Task: estimate the ωB97X-D3(BJ) result for the reactant complex of the gas-phase ligand exchange SiH(N(CH3)2)3 + BH3 → SiH2(N(CH3)2)2 + BH2N(CH3)2 (singlet).
Answer: entropy at 298 K and 1 bar relative to the separated reactants -169.4 J/(mol K) and total Hirshfeld charge on the first reactant's atoms 0.39 e

Task: estimate the r²SCAN result for an O atom (bonded to 4 Zn; 3.37 Å from the defect) at an O vacancy (charge 0; the missing O was bonded to 1 In and 3 Zn; nearest metals Zn at 1.7 Å, Zn at 1.7 Å, Zn at 1.7 Å, In at 2.5 Å and In at 3.4 Å) in a-In-Zn-O (cation ratio In:Zn = 1:5) (remark: not checked against measurements; a learned potential made the glass; with the core hole its sign may differ).
Answer: initial-state O 1s binding-energy shift (relative to its element's mean in the defect-free film) 0.33 eV and initial-state O 1s binding-energy shift (relative to the same atom without the defect) 0.14 eV

Q: What does HSE06 on r²SCAN+rVV10 geometries give for polar orthorhombic HfO₂ (space group 29) with cation-site Sc at 6.25% and compensating O vacancies on 1.56% of the O sublattice ((001) film at +2% biaxial strain, one quasi-random Hf30Sc2O63 cell, uniform polarization reversal with the polar and spacer layers swapping roles) (remark: not checked against measurements; the path passes a structure below both polar states; may be too low, as this method's own top may lie elsewhere)?
A: The switching barrier is 12.7 meV per formula unit.

Task: estimate the rev-vdW-DF2//r²SCAN+rVV10 result for the removal of one surface atom as GaF3(g) on HF/hydroxylated β-Ga₂O₃(010) (HF coverage 5.8 nm⁻², initial terminal OH 5.8 nm⁻², initial bridging OH 5.8 nm⁻²) (1.37 nm² cell) (remark: not checked against measurements; an upper bound; the starting surface has a lower form).
Answer: removal energy (at the easiest site found, with any ligands taken from the surface) 4.20 eV

Task: estimate the HSE06 on r²SCAN+rVV10 geometries result for Sr/W co-doped tetragonal Hf₀.₅Zr₀.₅O₂ (P42/nmc) with 6.25% Sr and 6.25% W on the cation sites (stress-free, one quasi-random Hf14Zr14Sr2W2O64 cell) (remark: the same calculation in r2SCAN+rVV10 missed its lab check; the tetragonal cell is distorted, and is tetragonal only on average).
Answer: energy relative to the polar Pca21 phase -13.1 meV per formula unit

Q: What does HSE06 give for a Ga vacancy paired with P-site N in zinc-blende gallium phosphide (space group #216) (charge -1, spin 1, about C3v symmetry, nucleus: Ga with 4 P at 2.36 to 2.37 Å, 4.6 Å from the atom with the most spin, mean of 6 alike) (remark: the isotropic part lacks core polarization)?
A: The principal ⁶⁹Ga hyperfine value (smallest in size) is -4.04 MHz, the principal ⁶⁹Ga hyperfine value (middle in size) is -4.21 MHz and the principal ⁶⁹Ga hyperfine value (largest in size) is -4.48 MHz.

Q: What does B3LYP-D4/C-PCM give for the second intermediate for oxidative attack of aqueous H₂O₂ on the In-As bond of the InAs model cluster In(OH)₂(H₂O)-AsH₂ (4 further explicit waters, etchant at 1 mol/L, multistep oxidation; at this point: with the bond whole and no new group other than water on the metal after the oxidant has split)?
A: The In-As distance (bond to the leaving group) is 2.825 Å.

Task: estimate the r²SCAN+rVV10 result for the band of the O-H stretch of OH bonded to Hf (one mode per cell) at the reacting site before the step O-H* + O-Hf(OH)3* → (O)2Hf(OH)2* + H2O (earlier: HfCl4 binds at O-H and loses Cl as HCl, then H2O replaces the grafted group's Cl with OH, releasing HCl (three times)) on hydroxylated monoclinic HfO2(-111), with 2.3 terminal OH and 2.3 bridging OH per nm² (1.3 nm² cell) (remark: not checked against measurements).
Answer: infrared intensity (per cell, field normal to the surface) 130 km/mol

Task: estimate the r²SCAN on r²SCAN+rVV10 geometries result for one H2 molecule in amorphous-phase ZrSiO₄ (remark: not checked against measurements; a learned potential made the glass).
Answer: solution energy at the lowest site (from the free gas, negative if bound, median over 5 cells) 0.02 eV

Q: What does LAK on r²SCAN geometries give for an O atom (bonded to 4 In; 3.61 Å from the defect) at interstitial H (charge -1; as a hydroxyl; nearest metals Ga at 2.5 Å, In at 2.7 Å, In at 2.9 Å, In at 2.9 Å and In at 2.9 Å) in amorphous 10:1:1 indium-gallium-zinc oxide (remark: such values missed their lab check; a learned potential made the glass; metals trap two of the electrons, and in HSE06 such forms are almost never as stable as charge +1)?
A: The quadrupole coupling C_Q of ¹⁷O is -2.37 MHz.

Q: What does HISS give for interstitial Cr paired with B on a lattice site in diamond cubic silicon (net spin 4 μB at charge +1 and 5 μB at charge 0) (remark: such barriers missed their lab check, and real ones can be far lower)?
A: The Marcus capture barrier (hole capture at charge 0) is 0.24 eV.

Q: What does PBE0-D3(BJ)/SMD//B3LYP-D4 give for the aqueous oxidation of the Si-Si bond of SiF3-SiF3 (a cluster model of silicon) by peracetic acid (3 further explicit waters, etchant at 1 mol/L, multistep oxidation) (remark: this method missed its lab check)?
A: The Gibbs energy of the fourth intermediate relative to the separated reactants (with the bond whole, 25 °C) is -12.0 kJ/mol, the Gibbs energy of the fifth transition state relative to the separated reactants (2 Si-O bonds form, Si-Si breaks and O-O breaks, 25 °C) is -10.0 kJ/mol and the Gibbs energy of the product complex relative to the separated reactants (25 °C) is -567.1 kJ/mol.

Task: estimate the r²SCAN molecular dynamics result for a recoiling Si atom in SiO2 (α-quartz structure, bonded to 4 O, 180-atom cell at 0 K, kicked about 3° off [0001], 42° from pointing at a bonded neighbour, on a line that passes 0.9 Å from the O atom 4.3 Å ahead).
Answer: farthest excursion of the struck atom (after a recoil of 42.8 eV) 5.37 Å, farthest excursion of the struck atom (after a recoil of 46.9 eV) 6.52 Å and farthest excursion of the struck atom (after a recoil of 51.4 eV) 7.76 Å

Task: estimate the r²SCAN on r²SCAN+rVV10 geometries result for an unsupported 6-cation-layer slab model of the rutile (P42/mnm) SnO₂ (110) surface (2×1 cell, bare, doped with 1 Ti for Sn per 43 Å² cell, dopants in the second cation layer) (remark: not checked against measurements).
Answer: solution energy (taking up rutile TiO2 and giving off rutile SnO2) 0.233 eV per Ti and change on doping in the vacuum-level step (face near the dopants minus far face) 0.16 eV

Q: What does PBEsol on r²SCAN+rVV10 geometries give for a shorted capacitor of polar (Pca21) ZrO2 (001) between B-ended ZrB2(0001) electrodes (8 cation planes thick, AlB2-type ZrB2 strained to fit the film, abrupt single-domain model, polarization counted from cubic fluorite) (remark: the same calculation in r2SCAN+rVV10 missed its lab check; includes any change in the interface's bonding)?
A: The change in the electron barrier on polarization switching (pointing away from the electrode minus toward it) is -0.47 eV.

Task: estimate the DD-PBE0 on HSE06 geometries result for an O vacancy paired with Zr-site Ge in baddeleyite (zirconia) (charge -1, spin 1/2, on the O site with 3 Zr at a mean 2.09 Å, about C1 symmetry, nucleus: Zr with 6 O at 2.03 to 2.19 Å, 3.5 Å from the atom with the most spin).
Answer: quadrupole coupling eQVzz/h of ⁹¹Zr -66.8 MHz and net spin on the atom (in its Voronoi cell) 0.077 electrons

Q: What does LAK ΔSCF on r²SCAN geometries give for a Ga atom (with a share of the trapped electrons; neighbours O at 1.87, 1.88 and 1.91 Å; nearest metal Ga at 2.38 Å; 4.16 Å from the defect) at interstitial H (charge -1; as a hydroxyl; nearest metals Ga at 2.6 Å, Ga at 2.6 Å, Ga at 2.8 Å, Ga at 2.8 Å and In at 3.0 Å) in amorphous In-Ga oxide (In:Ga = 1:5) (remark: not checked against measurements; a learned potential made the glass; the structure isn't a minimum in HSE06; metals trap two of the electrons, and in HSE06 such forms are almost never as stable as charge +1; includes a lasting rearrangement of the glass; without the cell's charged background, about 0.2 eV higher per unit of positive charge)?
A: The core-level Ga 2p binding-energy shift (relative to its element's mean in the defect-free film) is -0.43 eV.

Q: What does transition-state theory on RPBE with r²SCAN+rVV10's prefactor give for a single Fe adatom at a close-packed step of Pt(100) (remark: the same calculation in r2SCAN+rVV10 missed its lab check on barriers)?
A: The rate per path of hopping on the terrace (25 °C) is 1.9e-06 s⁻¹, the rate per path of hopping on the terrace (100 °C) is 0.0095 s⁻¹, the rate per path of hopping on the terrace (250 °C) is 160 s⁻¹ and the rate per path of hopping on the terrace (400 °C) is 35000 s⁻¹.

Q: What does spin-polarized r²SCAN+rVV10 on geometries relaxed without spin give for a shorted capacitor of tetragonal (P42/nmc) Hf0.5Zr0.5O2 (100) between O-ended RuO2(100) electrodes (8 cation planes thick, ordered alloy, clamped to the polar phase's lattice, pseudocubic indices, fourfold axis in the plane along the polar phase's long axis, rutile RuO2 strained to fit the film, abrupt single-domain model) (remark: the same calculation in HSE06 missed its lab check; an electrode reconstructed)?
A: The electron barrier (mean of both interfaces) is 2.83 eV and the hole barrier (mean of both interfaces) is 1.96 eV.

Q: What does PBEsol give for AlN (wurtzite), Y content 25% of all cation sites, adjacent basal planes filled in turn by Y (stress-free, Al36Y12N48 cell, uniform polarization reversal through the layered hexagonal structure) (remark: not checked against measurements)?
A: The switching barrier is 260.5 meV per formula unit and the energy of the reversed state relative to the start, with the dopants left in place is 0.0 meV per formula unit.

Task: estimate the r²SCAN result for N-site Sb in wurtzite aluminum nitride (space group #186) (net spin 0 μB at charge 0 and 1 μB at charge -1) (remark: one charge would lose its carrier to a band; from an extrapolated curve; such values missed their lab check).
Answer: relaxation energy (charge -1, from the geometry of charge 0) 1.17 eV and Huang Rhys factor (charge -1, from the geometry of charge 0) 25

Q: What does LAK ΔSCF on r²SCAN geometries give for an O atom (neighbours Zn at 1.93 Å (which has 4 O), Zn at 2.03 Å (3 O), Zn at 2.03 Å (4 O), Zn at 2.08 Å (5 O); 3.26 Å from the defect) at an O vacancy holding one H (charge -1; as H on metal; the missing O was bonded to 1 In, 1 Ga and 2 Zn; nearest metals Zn at 1.6 Å, Zn at 1.8 Å, Ga at 2.2 Å, In at 2.3 Å and Zn at 2.6 Å) in amorphous 1:3:6 indium-gallium-zinc oxide (remark: not checked against measurements; a learned potential made the glass; it may ionize in a larger cell; metals trap two of the electrons, and in HSE06 such forms are almost never as stable as charge +1; without the cell's charged background, about 0.2 eV higher per unit of positive charge)?
A: The core-level O 1s binding-energy shift (relative to its element's mean in the defect-free film) is -0.77 eV.

Task: estimate the optB88-vdW on rev-vdW-DF2 geometries result for an ordered monolayer of the sulfonic acid C8H18O3S (R-SO3H → RSO3* + ½ H2, R = octyl) on clean Ta(110) (4.35 molecules per nm², 1 per cell) (remark: not checked against measurements).
Answer: reaction energy per molecule (from the uncoated surface and the gas, negative if favourable) -3.45 eV

Q: What does r²SCAN give for Al-site As at a perfect 60° dislocation with Al core in aluminum arsenide (space group #216) (Burgers vector 1/2⟨110⟩, line along ⟨110⟩, glide plane (111), core structure: glide set, with a 5/7 ring and a single period, one defect per 16.1 Å of line)?
A: The distance from As to its nearest atom (in the bulk, charge +1) is 2.55 Å, the Löwdin charge of As (in the bulk, charge +1) is 0.25 e and the Hirshfeld moment of As (in the bulk, charge +1) is 0.07 μB.